First-principles data

Task: estimate the r2SCAN+rVV10 result for C28H22Cl2N4O8Re2 (P-1).
Answer: electron occupation of the 2p subshell per carbon atom 2.6, centroid of the occupied C 2p PDOS (E_VBM = 0) -5.27 eV, electron occupation of the 2p subshell per oxygen atom 4.4, centroid of the occupied O 2p PDOS (E_VBM = 0) -5.68 eV, electron occupation of the 3p subshell per chlorine atom 5.6 and centroid of the occupied Cl 3p PDOS (E_VBM = 0) -1.59 eV

Task: estimate the r²SCAN result for Ti5Ir6In (Cmmm).
Answer: electron occupation of the 5p subshell per indium atom 2.5 and indium 5p band centre (filled states only, Fermi level at zero) -4.28 eV

Q: What does r²SCAN give for CaIr4In2Ge4 (I-42m)?
A: The electron occupation of the 4s subshell per germanium atom is 1.4, the centroid of the occupied Ge 4s PDOS (E_VBM = 0) is -9.08 eV, the electron occupation of the 4p subshell per germanium atom is 2.8 and the centroid of the occupied Ge 4p PDOS (E_VBM = 0) is -3.77 eV.

Task: estimate the r²SCAN result for WPd4 (R-3m).
Answer: electron occupation of the 5d subshell per tungsten atom 4.8, tungsten 5d band centre (filled states only, Fermi level at zero) -3.10 eV, electron occupation of the 4d subshell per palladium atom 9.2 and palladium 4d band centre (filled states only, Fermi level at zero) -2.84 eV

Q: What does r²SCAN give for CsRb(BF4)2 (R-3m)?
A: The electron occupation of the 2p subshell per fluorine atom is 5.6 and the centroid of the occupied F 2p PDOS (E_VBM = 0) is -1.65 eV.

Task: estimate the r²SCAN result for Hf3Rh4Cu (Pmmm).
Answer: electron occupation of the 5d subshell per hafnium atom 2.8, hafnium 5d band centre (filled states only, Fermi level at zero) -3.44 eV, electron occupation of the 4d subshell per rhodium atom 8.3, rhodium 4d band centre (filled states only, Fermi level at zero) -3.22 eV, electron occupation of the 3d subshell per copper atom 9.7 and copper 3d band centre (filled states only, Fermi level at zero) -3.08 eV

Q: What does r2SCAN+rVV10 give for Ba2Ni2Cu (R-3m)?
A: The electron occupation of the 5p subshell per barium atom is 6.0, the barium 5p band centre (filled states only, Fermi level at zero) is -14.33 eV, the electron occupation of the 3d subshell per nickel atom is 9.0, the nickel 3d band centre (filled states only, Fermi level at zero) is -1.76 eV, the electron occupation of the 3d subshell per copper atom is 9.8 and the copper 3d band centre (filled states only, Fermi level at zero) is -3.13 eV.

Q: What does r²SCAN give for CsCl-type GdRh?
A: The electron occupation of the 5d subshell per gadolinium atom is 2.0, the gadolinium 5d band centre (filled states only, Fermi level at zero) is -2.56 eV, the electron occupation of the 4f subshell per gadolinium atom is 7.1, the gadolinium 4f band centre (filled states only, Fermi level at zero) is -4.99 eV, the electron occupation of the 4d subshell per rhodium atom is 8.4 and the rhodium 4d band centre (filled states only, Fermi level at zero) is -2.43 eV.